Calculated properties

According to DFT (PBEsol), pseudobrookite-type aluminum titanate has an electron band mass of 2.45 mₑ.

At the r2SCAN meta-GGA level, NbAs2 (niobium diarsenide) (space group #12) ((100) in-plane biaxial strain of -3%, no out-of-plane cell relaxation) shows a strain energy of 34.82 meV/atom and a mean in-plane stress (negative in compression) of -10.70 GPa.

According to PET-OMAD-S (machine-learned potential), Ca4NiS6 (space group #167) (remark: without LO-TO splitting) has an ω_max(Γ) of 302 cm^-1.

At the DFT (PBEsol) level, FeCoPd2 (space group #47) shows a density ρ of 10.50 g/cm³, a mean nearest-neighbour (NN) spacing of 2.626 angstrom, a unit cell dimension a of 2.641 angstrom, a unit cell dimension b of 3.703 angstrom, a cell length c of 5.296 angstrom and a mean bond length between the Pd site and its 12 nearest neighbours of 2.636 angstrom.